{"compound": "Ba₂ZrTiO₆ (barium zirconium titanium oxide)", "space_group": "Fm3̄m", "method": "r2SCAN+D3(BJ)-ATM", "remark": "doubtful: the cell and its end members may not have kept one structure", "mixing enthalpy with respect to R3m BaTiO₃ and R3m BaZrO₃ [meV/atom]": -0.603}